Q: What does PET-MAD-S 1.6+D3(BJ) (machine-learned potential) give for Bi2Sb4Se2Te7 (Cm) (remark: without LO-TO splitting)?
A: The highest Γ-point phonon frequency is 181 cm-1.

Q: What does r²SCAN+D3(BJ)-ATM give for a two-dimensional structure of TiSeTe (in the unit cell of HfSeTe)?
A: The ionization energy is 5.12 eV.

Q: What does PET-OMat-S (machine-learned potential) give for ZnSiPAs (R3m) (remark: without LO-TO splitting)?
A: The highest Γ-point phonon frequency is 418 cm-1.

Task: estimate the GW (G0W0@PBE) result for HgS (mercury sulfide) (P3₂21, No. 154).
Answer: calculated energy band gap 2.99 eV
Experiment gives it a band gap of 2.1 eV (cinnabar (alpha), direct).

Q: What does mBJ give for CuPt-type InGaP₂ (under biaxial strain of +1.5% in the (0001) plane)?
A: The reciprocal of the direction-averaged inverse hole effective mass is 0.256 m_0.

Q: What does DFT-PBEsol give for Pt4GeSi3 (Pm) (+1% uniaxial strain along [010], other dimensions held)?
A: The density of electronic states g(E) within roughly 0.2 eV on either side of the Fermi level is 0.233 states/eV per atom, the E(ε) − E(0) is 1.126 meV/atom and the axial stress under uniaxial loading (tensile positive) is 2.409 GPa.

Task: estimate the DFT (LDA) result for a two-dimensional structure of HgCl₂ (mercury chloride) (in the unit cell of CdCl₂).
Answer: E_vac − E_CBM 4.63 eV

Q: What does PBE+D3(BJ) give for LiAgSe (lithium silver selenide) (P4/nmm, No. 129) (under biaxial strain of -1% in the (001) plane)?
A: The E(ε) − E(0) is 1.026 meV/atom and the mean in-plane normal stress in the tension-positive convention is -0.945 GPa.